gaseous Ti(SiH3)Cl3, name: trichloro(silyl)titanium by binary-encounter-Bethe (BEB) theory on Hartree-Fock orbitals with an ωB97M-V threshold (remark: not checked against measurements; Hartree-Fock's electronic state may differ from DFT's) => total electron-impact ionization cross section at 10 eV 0.0245 Å², total electron-impact ionization cross section at 12 eV 0.259 Å², total electron-impact ionization cross section at 15 eV 1.63 Å², total electron-impact ionization cross section at 20 eV 5.80 Å², total electron-impact ionization cross section at 30 eV 11.2 Å², total electron-impact ionization cross section at 50 eV 15.4 Å²
an adatom of Bi on free-standing monolayer 2H-MoTe2 by dielectric-dependent range-separated hybrid r²SCAN (remark: the defect holds the carrier little better than the perfect sheet does; such values missed their lab check) => transition level above valence band (0/-1) 1.85 eV, transition level below conduction band (0/-1) 0.05 eV, transition level relative to the vacuum level (0/-1) -3.55 eV
reactant complex for WCl5 + Si(OH)2(OSiH3)2 → W(OSi(OH)(OSiH3)2)Cl4 + HCl in the gas phase, doublet; second reactant: a molecular model of a geminal silanol; surface modeled: silica by PBE0-D3(BJ)//ωB97X-D3(BJ) (remark: not checked against measurements; strong spin-orbit coupling is left out) => enthalpy at 298 K relative to the separated reactants -83.6 kJ/mol
a free-standing (111) film of 5 cation layers cut from polar orthorhombic (Pca21) HfO2, polar axis c, with 2 × (F⁻ added on the positive face and O replaced by F on the negative face) per 45 Å² cell by r²SCAN+rVV10 (remark: not checked against measurements) => energy of the crystal that it was cut from relative to the bulk monoclinic (P21/c) phase 44.8 meV per cation, vacuum level at the polarization's positive face minus that at its negative face 0.05 eV, change in ionisation energy from the bare film (from the bulk band edge, mean of both faces) -0.90 eV
the reaction Cu(acac)* → Cu(CH3C(O)CHC(CH2)O)* + H* on Cu(111), acac: acetylacetonate by RPBE//rev-vdW-DF2 (remark: this method puts whole depositions too far uphill) => reaction energy (each species adsorbed separately) 1.35 eV
hydroxylated bixbyite Y2O3(111), with 3.1 bridging OH per nm², reaction O-H* + HfCl4 → O-HfCl3* + HCl (first ligand exchange), 1.94 nm² cell by HSE06-D3(BJ)//r²SCAN+rVV10 (remark: r2SCAN+rVV10 missed its lab check on barriers; a barrierless path may exist; a lower path may exist; the saddle may be that of another motion) => activation barrier (from the adsorbed state) 1.69 eV, transition-state energy (relative to the separated reactants) -2.24 eV
few-layer WS2 (N = 3, stacking order AbA BcB AbA), planes listed from the bottom, A/B/C for anions, doped via symmetric top and back gates, Fermi-Dirac smearing of 300 K, atomic coordinates frozen by r²SCAN+rVV10 (remark: not checked against measurements) => share of the carriers on layer 1 from the bottom with 0.3×10¹³ holes per cm² 0.20, share of the carriers on layer 2 from the bottom with 0.3×10¹³ holes per cm² 0.59, share of the carriers on layer 3 from the bottom with 0.3×10¹³ holes per cm² 0.20, share of the carriers on layer 1 from the bottom with 0.3×10¹³ electrons per cm² 0.38, share of the carriers on layer 2 from the bottom with 0.3×10¹³ electrons per cm² 0.24, share of the carriers on layer 3 from the bottom with 0.3×10¹³ electrons per cm² 0.38
a-InGaZnO4 (cooling rate 3 K/ps), In atom (bonded to 6 O at 2.04 to 2.43 Å), pristine, quenched model 5 by r²SCAN with semicore states (remark: such values missed their lab check, which had only other elements; a learned potential made the glass) => quadrupole coupling C_Q of ¹¹⁵In -306 MHz